Simulation summary

formula  symmetry  system  theory  result
Ca$_2$CoPtN  P4/mmm  -  PET-OMat-S (machine-learned potential)  arithmetic mean of the Voigt and Reuss shear moduli 44.04 GPa; modulus of elasticity (Hill average) 113.3 GPa; single-crystal elastic constant C11 137.7 GPa; single-crystal elastic constant C12 32.26 GPa; single-crystal elastic constant C13 50.14 GPa; single-crystal elastic constant C33 326.9 GPa
InGaB2N4  Amm2  +2.4% uniaxial strain along [010]  DFT (PBEsol)  static relative permittivity 38
GaAl$_3$P$_3$Sb  Pmm2  -  SG4  V/N 22 A^3/atom
Hf$_6$VMoSi$_4$  C2/m  -  MS0  E$_{form}$ -0.4 eV per atom
ordered Sc$_{0.5}$In$_{0.5}$N  P3m1  -  PET-OMat-S (machine-learned potential)  E$_{form}$ -0.8 eV per atom
Cu$_2$ThSb$_2$  P$\bar{3}$m1  -  HISS+SOC  average DOS within approximately ±0.2 eV of the Fermi level 0.059 states/eV per atom
RaMgPH  P3m1  +1% biaxial strain in the (0001) plane  DFT (r2SCAN)  calculated electronic band gap 2.3 eV
Mo$_2$Ru$_2$CoIrSi$_6$  Fmm2  -  DFT (r2SCAN)  average DOS within approximately ±0.4 eV of the Fermi level 0.423 states/eV per atom